First-principles data

- LiTlZn14Ti16O48 (R3): HSEsol calculated energy gap including spin-orbit interaction 4.36 eV, density ρ 5.51 g/cm^3, energy relative to competing phases 46 meV per atom
- Sr3Pb2MgO8 (Pm), (001) surface plane: r²SCAN (remark: may be polar) specific surface energy 0.90 J/m2
- dysprosium aluminate (Pnma): r²SCAN volume 10.1 Å^3/atom
- Ag4Hg3Sn2Se9 (P1): HSE06 calculated minimum vertical gap between the valence and conduction bands 1.00 eV, calculated energy gap including spin-orbit interaction 0.95 eV